DFT results

Compound & Space group & Case & Functional & Remark & Result \\
\hline
ZrSiO4 & I41/amd & Ga on Si's site & DD-RSH-CAM & the carriers may be the host's own; a charge may not be stable; this method missed its lab check & transition level ε(0/+) measured from the VBM 1.51 eV; transition level ε(0/+) measured down from the CBM 6.49 eV \\
SiCl on NbSi$_{2}$(10$\bar{1}$2) with Si termination and an N precoverage of 3.9 per nm² & - & periodic surface cell of 1.53 square nanometres & optB88-vdW//rev-vdW-DF2 & the same calculation in rev-vdW-DF2 missed its lab check on clean surfaces; the surface itself rearranges; the layer has a lower arrangement that the search missed; the search may have missed a lower arrangement of the layer & formation energy taking SiH$_{4}$(g), HCl(g) and H$_{2}$(g) as reference states -1.31 eV; ΔE$_{ads}$ relative to the clean surface (positive = weaker adsorption) 0.25 eV \\
InGaZnO4 (R3m) with Ti on 25% of the Zn sites (3.1×10²¹ cm⁻³) & - & crystal with Ga and Zn in separate layers, periodic array of neutral dopants, at the undoped r2SCAN lattice, site symmetry m, no spin-orbit coupling & r2SCAN meta-GGA & the same calculation in HSE06 missed its lab check; another form is close in energy, and other methods may prefer it & calculated E$_{g}$(charged) − E$_{g}$(neutral) for the undoped host with as many extra electrons in jellium -0.003 eV; blue shift of the absorption edge of the undoped host at the same electron concentration in jellium 1.999 eV; optical effective mass of the undoped host with the same number of electrons added in a jellium background 0.656 m₀; unscreened plasma energy E$_{p}$ of the undoped host with an equal conduction-electron density on a uniform positive background 2.54 eV \\
Langmuir–Hinshelwood step Ir(CH$_{2}$CHCH$_{2}$)(CO)$_{3}$* + O* → Ir(CH$_{2}$CCH$_{2}$)(CO)$_{3}$* + OH* on the (211) surface of Ir precovered with 7.7 O per nm² & - & periodic surface cell of 1.82 square nanometres & harmonic transition-state theory on RPBE//rev-vdW-DF2 & an adsorbed state may be short-lived; it may split as it lands; the barrier may be too high, as the path starts above the reactants' lowest state; may be too fast, as any rise to the separated fragments isn't counted & log10 k$_{fwd}$ (s⁻¹ per site, unit coverages) at 200 °C -13.6; log10 k$_{fwd}$ (s⁻¹ per site, unit coverages) at 300 °C -9.1; log10 k$_{fwd}$ (s⁻¹ per site, unit coverages) at 400 °C -5.9 \\
rutile SnO$_{2}$ & - & tungsten dopant on a tin site, charge +1, spin 1/2, about D2h symmetry, nucleus: O with 1 W at 1.95 Å and 2 Sn at 2.15 Å, 1.95 Å from the atom with the most spin, mean of 2 alike & r²SCAN on HSE06 geometries & sensitive to the k-mesh; in a test radical the isotropic part was over 25% off the all-electron value & isotropic part of the ¹⁷O hyperfine tensor 1.69 MHz; anisotropic ¹⁷O hyperfine coupling constant b (A∥ = a + 2b) 1.24 MHz \\
amorphous SiO$_{2}$ (densified) & - & reaction Si-O + NH3 → Si-NH2 + H-O of one molecule with one Si-O bond, scission of one 1.63 Å bond chosen for its low-energy product, with 4 O around the attacked silicon and 2 Si subtending 138° at the leaving oxygen & rev-vdW-DF2 on r²SCAN+rVV10 geometries & the same calculation in r2SCAN+rVV10 missed its lab check on reaction energies; the glass is a bond-switching model; other bonds change too & net reaction energy E$_{rxn}$ (reference: molecule in vacuum and empty glass matrix, negative values favorable) -0.12 eV \\
4H-SiC & #186 & aluminum dopant on a silicon site neighboring an aluminum dopant on a silicon site, 4H polytype, charge 0, spin 1, on the quasi-cubic site of Si and the quasi-cubic site of Si, about Cs symmetry, nucleus: Si with 4 C at 1.84 to 1.89 Å, 1.84 Å from the atom with the most spin & PBEsol on HSE06 geometries & the ground state is unsure; probably depends on the cell's size & net spin within the atom's Voronoi cell 0.011 electrons \\
bare tungsten (110) substrate & - & band of the antisymmetric N-C stretch of CH3 bonded to N (mixed with the rock of CH3 bonded to N; the lower in wavenumber of 2 such; one mode per cell) at the reacting site after the step SiMe3(NMe2) → SiMe3* + NMe2*, slab model with a cell area of 1.1 nm² & r²SCAN+rVV10 & not checked against measurements; the product may have lower forms & integrated IR absorption intensity per cell, polarised along the surface normal 0.0 km/mol \\
Cl-covered Ru(10$\bar{1}$0) at a coverage of 1.1 Cl atoms/nm², starting from the clean surface & - & in-plane supercell area: 0.92 nm2 & rev-vdW-DF2//r²SCAN+rVV10 & its electronic state is in doubt; r2SCAN+rVV10 missed its lab check on level shifts; r2SCAN+rVV10's magnetism here may be an artefact & electron work function 5.18 eV; change in surface work function compared with the surface before modification 0.17 eV \\
Si(100)-(2×1):H (one H per dimer atom) & - & reaction Si-H* + Al(NMe2)3 → Si-Al(NMe2)2* + HNMe2 (ligand exchange on a hydrogen-ended surface), computational cell spanning 1.18 nm^2 & HSE06-D3(BJ)//r²SCAN+rVV10 & its k-points omit Γ, so the gap may be too wide & lowest unoccupied eigenvalue of the final-state slab (E$_{vac}$ = 0, any gas-phase product removed) -3.05 eV \\
initially bare TiN(100), then modified (N replaced by 3 Cl: 2.8 per nm²) & - & recoil ejection of TiCl2 from the surface, kick along the outward normal to the group TiCl2 as a whole with ligands that it shared with its neighbours, which has 3 Ti-N and 5 Cl-Ti bonds to the surface and whose Ti lies 2.69 Å below the highest atom, 0.71 nm² cell at 0 K, one trajectory after a recoil of 11.29 eV & r²SCAN molecular dynamics & - & magnetic moment summed over the atomic spheres of the TiCl$_{2}$ at 376.16 fs 1.49 Bohr magnetons \\
product complex of the gas-phase silylation Rh(Me-amd)(CO)2 + SiH4 → Rh(SiH3)(CO)2 + HMe-amd & - & singlet; HMe-amd: N,N'-dimethylacetamidine, Me-amd: N,N'-dimethylacetamidinate & PBE0-D3(BJ)//ωB97X-D3(BJ) & not checked against measurements & relative enthalpy at 298 K (vs. separated reactants) -77.1 kJ/mol \\
the aqueous equilibrium [Cr(C4H5O6)(H2O)4]²⁺ ⇌ [Cr(C4H4O6)(H2O)4]⁺ + H⁺ & - & ligand, in any protonation state: L-tartrate & LC-ωPBE-D3(BJ)/SMD//B3LYP-D4 with no outer waters and a literature proton hydration energy & the same calculation in ωB97M-V/SMD missed its lab check; the method's mean absolute error on like measurements is 4.1 log units & pKa value at 25 °C -6.2 \\
GaAs & - & beryllium dopant on a gallium site neighboring a vacant arsenic site, charge -1, spin 1/2, about Cs symmetry, nucleus: Ga with 3 As at 2.49 Å, with the most spin & HSE06 hybrid DFT & this charge is never the stable one & net spin within the atom's Voronoi cell 0.408 electrons; s-orbital spin population in the atom's PAW sphere 0.139 electrons; local p-channel spin population (PAW-sphere projection) 0.172 electrons; N$_{d}$↑ − N$_{d}$↓ in the atom's PAW sphere -0.002 electrons \\
α-Al$_{2}$O$_{3}$ & - & tungsten dopant on an aluminum site, net magnetization 1 μB (q = +2), 2 μB (q = +1) & r2SCAN meta-GGA & a lower state was found; from an extrapolated curve; such barriers missed their lab check, and real ones can be far lower & classical hole-capture energy barrier from the crossing of the configuration-coordinate curves, initial charge +1 0.44 eV \\
an O vacancy near the interface of amorphous ZrO2 on amorphous Al2O3 & - & 0.1 Å into the amorphous Al2O3 from interface 1 & HISS & one site in one model; the glass itself may hold the carrier; the same calculation in HSE06 missed its lab check & Fermi level above the amorphous ZrO$_{2}$ VBM at which charge states 0 and -1 have equal formation energy 5.28 eV \\
a-InGaZnO (In:Ga:Zn = 2:3:1) & - & O atom (bonded to 2 Ga and 2 Zn at 1.91 to 2.13 Å), pristine structure from quench run 8 & r²SCAN with semicore states & such values missed their lab check; a learned potential made the glass & ¹⁷O quadrupole coupling constant (C_Q) 3.64 MHz \\
monoclinic HfO$_{2}$ & - & aluminum dopant on a hafnium site neighboring a tantalum dopant on a hafnium site, charge +1, spin 1/2, about C1 symmetry, nucleus: Hf with 7 O at 2.03 to 2.31 Å, 2.31 Å from the atom with the most spin & r²SCAN on HSE06 geometries & a lower, rearranged state exists; the isotropic part lacks core polarization & ¹⁷⁷Hf isotropic hyperfine parameter a$_{iso}$ -14.1 MHz; ¹⁷⁷Hf anisotropic hyperfine parameter b (A∥ = a + 2b) -0.74 MHz \\
ZrC & #225 & vacancy-mediated migration of silicon, C sublattice, paired with V_C, rich limits at the elemental references or the onset of spontaneous vacancy formation, other compounds not considered & PBEsol on r²SCAN geometries & the same calculation in r2SCAN missed its lab check; diffusion in real samples may be far faster & activation energy of diffusion with equilibrium vacancies, Zr-rich 2.44 eV; activation energy of diffusion with equilibrium vacancies, C-rich 3.41 eV \\
bilayer of PtSSe (S-Pt-Se from the bottom) on PtSSe (Se-Pt-S from the bottom) sliding from AcB CaB to AcB AbC stacking & - & bottom-up stacking notation, uppercase anions & rev-vdW-DF2 & not checked against measurements; sensitive to the choice of valence shells & energy per unit area required to separate the layers 22.19 meV Å⁻²; energy barrier to lateral sliding of the layers 29.23 meV per unit cell; interlayer slip barrier per unit interface area 2.565 meV Å⁻²; maximum shear stress along the interlayer sliding path 620 MPa \\
clean RuAl(110) surface & - & ordered monolayer of the thiol C7H8S (R-SH → RS* + ½ H2, R = benzyl), 3.99 × 10¹⁴ molecules/cm², 2 per cell & optB88-vdW on rev-vdW-DF2 geometries & not checked against measurements; r2SCAN+rVV10's magnetism here may be an artefact; noisy by about 0.05 eV & work function of the unfunctionalized surface 4.92 eV \\
uncovered Ge(100)-p(2×2) with buckled surface dimers & - & reaction H2O → OH* + H* (dissociative adsorption), 1.28 nm² simulation cell & r²SCAN+rVV10 & - & d(H–Ge) at the TS (bond formed) 1.75 Å; d(O–Ge) at the TS (bond formed) 1.95 Å; transition-state interatomic distance of the H–O bond broken in the reaction 1.43 Å; lower limit of the transition-state imaginary frequency 1146 1/cm \\
amorphous indium-gallium oxide (1:5 In:Ga) & - & O atom (bonded to 2 In and 1 Ga; to 2 In and 2 Ga without the defect; 2.63 Å from the defect) at an O vacancy (charge +2; the missing O was bonded to 3 Ga; nearest metals Ga at 1.6 Å, Ga at 2.0 Å, Ga at 2.1 Å, In at 2.9 Å and Ga at 3.6 Å) & LAK on r²SCAN geometries & such values missed their lab check; a learned potential made the glass & ¹⁷O quadrupole coupling constant (C_Q) 3.22 MHz \\
clean (2×4)-reconstructed (001) surface of GaP with mixed dimers & - & reaction Ga(C2H5)3(g) → Ga(C2H5)2* + C2H5* (dissociative adsorption; Ga(C2H5)2 goes to the P atom and C2H5 to the Ga atom) at the two atoms of one dimer (bare Ga and bare P), 2.36 nm² simulation cell & HSE06-D3(BJ)//r²SCAN+rVV10 & not checked against measurements & adsorption energy before reaction (negative if bound) -1.28 eV; reaction energy relative to the separated reactants -1.75 eV \\